First-principles data

According to ωB97M-V//r²SCAN+rVV10, atomic O adsorbed on fluorinated α-Al2O3(0001), with 15.3 bridging F per nm² (0.73 adsorbates per nm²) (remark: not checked against measurements; at best metastable, as a reacted form is lower in r2SCAN+rVV10) has an adsorption energy, defined as E(adsorbate/surface) − E(surface) − E(free adsorbate) of -0.07 eV and an adsorption energy per half O₂ molecule consumed, free O₂ as reference of 2.60 eV.

At the RPBE//rev-vdW-DF2 level, H2 adsorbed on Mo(110) precovered with 10.7 F per nm² (1.12 nm² cell) (remark: the same calculation in rev-vdW-DF2 missed its lab check on clean surfaces; an adsorbed state may be short-lived; the layer has a lower arrangement that the search missed) shows an energy of adsorption (negative = exothermic) of -0.13 eV.

At the vdW-DF2 level, NH₃ adsorbed on the clean Co(0001) surface (molecularly adsorbed at 1.19 per nm²) (remark: the same calculation in r2SCAN+rVV10 missed its lab check) shows an adsorption energy, defined as E(adsorbate/surface) − E(surface) − E(free adsorbate) of -0.64 eV.

At the ωB97M-V//r²SCAN+rVV10 level, NH₃/OH:4H-SiC(0001), with each top-layer Si bonded to a single OH (molecularly adsorbed at 1.02 per nm²) (remark: not checked against measurements; an idealized termination) shows an adsorption energy, defined as E(adsorbate/surface) − E(surface) − E(free adsorbate) of -0.39 eV.